Compound  System  Theory  avg. NN distance r$_{NN}$ [angstrom]  Vertical distance between the top and bottom atoms [angstrom]  Nearest-neighbour distance from a substitution site to the rest of the slab [angstrom]
Hf$_2$Pd$_2$Au  slab model of the (001) surface, film thickness ~10 Å, plane indexed on the ordered lattice, Cu replacing the outermost Au atoms  PBEsol  2.666  7.191  2.716